First-principles data

RaAg2SiS4 (I222) / DFT (PBEsol) / onset of strong absorption (10 per μm): 2.796 eV / reflectance at 589 nm: 24.28 % / refractive index at 589 nm: 2.943 / extinction coefficient at 589 nm: 0.023 / refractive index at 193 nm: 2.259 / extinction coefficient at 193 nm: 1.727
NaAg2SbBr6 (R3), neutral Ag vacancy (site 1 of 2), 30-atom cell, from the pure elements / DFT (PBEsol) / defect formation energy: 0.68 eV
TiIrCuAl (F-43m), neutral Cu-on-Al antisite, 32-atom cell / DFT (r2SCAN) / density of states within about 0.4 eV of the Fermi level: 0.639 states/eV per atom
Al3Ga4N7 (Cm, monoclinic), In substituting for Ga (site 4 of 4), substitution level 1/8 / DFT (r2SCAN) / substitution energy: 1.58 eV
CuPd4Sr2Ge3 (P-4m2, tetragonal), neutral Pd vacancy (site 2 of 3), 30-atom simulation cell, with respect to the elemental phases / PET-OMAD-S (machine-learned potential) / defect formation energy: 1.60 eV
WVTaSi6(010) surface (Fmm2, orthorhombic), 11.9-Å-thick slab / hybrid DFT (HSE06) / density of states within about 0.2 eV of the Fermi level: 0.375 states/eV per atom
NbKO3 (Pm, monoclinic), Hf substituting for K, substitution level 1/6 / DD-r²SCANH (remark: doubtful) / net spin moment of the cell: 0.000 μB / largest spin moment on one atom: 0.000 μB
Sb2SSeTe, two-dimensional crystal / TASK / calculated widest gap near the Fermi level: 1.037 eV / calculated gap between filled and empty levels: 1.037 eV
Al3W6NbTa2 (Immm, orthorhombic) / DFT (r2SCAN) / bulk modulus: 226 GPa
Ti5Ru6Sb (Immm) / r²SCAN+SOC (remark: doubtful: the average over energy may be far from the value at the Fermi level itself, and can even change the other way) / density of states within about 0.4 eV of the Fermi level: 0.599 states/eV per atom
In8As7Sb (I-42m, tetragonal), neutral antisite Sb on the As sublattice (site 2 of 3), 32-atom simulation cell, with respect to the elemental phases / MACE-MPA-0 (machine-learned potential) / defect formation energy: 0.39 eV
Nb3CoSb (P21/m) / PET-OMat-S (machine-learned potential) / elastic Debye temperature: 324.9 K
MoW6Nb (P4/mmm, tetragonal), neutral antisite Mo on the W sublattice (site 3 of 3), 32-atom simulation cell, with respect to the elemental phases / DFT (PBEsol) / defect formation energy: -0.03 eV
AuNi2Zr2 (P4/mbm, tetragonal), W substituting for Zr, substitution level 1/12 / WC (remark: doubtful: it includes the strain energy of another functional's geometry) / substitution energy: 2.07 eV
Zn2Cd2SeTe3 (P3m1, trigonal), Bi substituting for Te (site 2 of 3), substitution level 1/12 / hybrid DFT (HSE06) / calculated widest gap near the Fermi level: 0.255 eV / calculated gap between filled and empty levels: 0.000 eV
Pd6Ba2GeAs (R-3m, rhombohedral) / DFT (PBEsol) (remark: without LO-TO splitting) / top optical phonon: 295 cm⁻¹
Sc6CuTe2 (P-62m), S substituting for Te, 1 in 6 / DFT (LDA) / density of states within about 0.4 eV of the Fermi level: 1.172 states/eV per atom
NaBa3Ru2O9 (P-3m1), Cs substituting for Ba (site 1 of 2), 1 in 6 / HLE17 / density of states within about 0.4 eV of the Fermi level: 0.692 states/eV per atom
CuAu2Pd2 (C2/m, monoclinic) / HSE03 / density of states within about 0.4 eV of the Fermi level: 0.276 states/eV per atom
Fe4ZrSi2(001) surface (P4_2/mnm, tetragonal), 3.7-Å-thick slab / PBEsol+SOC / net moment: 1.47 μB per atom
V12Cr2FeRu (I4/mmm) / OFR2 / volume: 12.5 Å³ per atom
MnKCl3 (P-1, triclinic), Cr substituting for Mn, substitution level 1/6 / DFT (PBEsol) / net spin moment of the cell: 1 μB / largest spin moment on one atom: 4.160 μB
MoVZrGe2 (Pmc2_1, orthorhombic) / DFT (LDA) / volume: 15.5 Å³ per atom
Zn2Cu4Ca(101) surface (I4/mmm, tetragonal), 11.7-Å-thick slab / HSE12s (remark: doubtful: it includes the strain energy of another functional's geometry) / surface energy: 1.14 J/m²
Bi2Ca3NaH(100) surface (Immm, orthorhombic), 11.5-Å-thick slab / HISS+SOC / work function: 3.30 eV
Nb2Sn2Te5SSe2 (Cm) / r²SCAN-L (remark: doubtful: it includes the strain energy of another functional's geometry) / energy of formation: -0.43 eV per atom
MoNbN(100) surface (P4/nmm, tetragonal), 10.8-Å-thick slab / DFT (LDA) (remark: doubtful: it includes the strain energy of another functional's geometry) / surface energy: 3.43 J/m²
MoTiSe4 (C2/m, monoclinic) / HSE06+D3(BJ) / density of states within about 0.4 eV of the Fermi level: 0.360 states/eV per atom
ZnNi4O5(001) surface (Immm, orthorhombic), 21.9-Å-thick slab / vdW-DF (remark: not the ground state) / net moment: 0.72 μB per atom
In4PdPt2 (R-3m, rhombohedral) / DFT (LDA) (remark: doubtful: it includes the strain energy of another functional's geometry) / energy of formation: -0.36 eV per atom
NbCrN (P4/nmm), neutral N vacancy, 24-atom cell, from the pure elements / OFR2 / defect formation energy: 2.98 eV
Ga3Zr5 (P6_3/mcm, hexagonal), Ti substituting for Zr (8-fold site), substitution level 1/20 / DFT (PBEsol) / density of states within about 0.4 eV of the Fermi level: 0.987 states/eV per atom